{"formula": "an extra Hf atom in amorphous Ta39Al14N47", "case": "relaxed from the largest voids, mean over sites", "xc": "PBEsol on r²SCAN geometries", "remark": "not checked against measurements; a learned potential made the glass; an estimate, as the glass settled further at some sites", "E_sol (ref. bulk Hf) [eV]": -0.51}
{"formula": "NbC", "sg": "Fm-3m", "case": "Li on Nb's site, rich limits set by the pure elements or spontaneous vacancies, ignoring other compounds", "xc": "optB86b-vdW on r²SCAN geometries", "remark": "not checked against measurements; may not be converged with the cell's size", "defect formation energy of dissolved Li, Nb-rich chemical potentials, bulk Li reference [eV]": 0.97, "defect formation energy of dissolved Li, C-rich chemical potentials, bulk Li reference [eV]": 0.84}